Computed values

Crystal	Space group	System	experiment	Functional	Calculated Eg [eV]
PH2F3	Cmcm	at 1 GPa	-	HSE06+D3	8.47
CaAgGa₃	I-4m2, tetragonal	in the unit cell of CaMgGa₃	-	hybrid DFT (HSE06)	0.00
Ga₂GeSe	I-42d, tetragonal	in the unit cell of Ga₂GeS	-	DFT (PBEsol)	0.76
ScInGaN3	P3m1	at 3 GPa	-	SCAN0	3.88
Ru₂AlCu	R-3m, rhombohedral	-	-	HISS	0.00
Lu₃S₄	C2/m, monoclinic	-	-	HSE12s	0.00
Ga2InNAs2	Imm2	-	-	hybrid DFT (HSE06)	0.23
AgCd₂GaSe₄	I-4, tetragonal	-	AgCd2GaSe4 (phase not stated): band gap 1.7 eV (293 K, approximate value)	DD-r2SCANH	1.51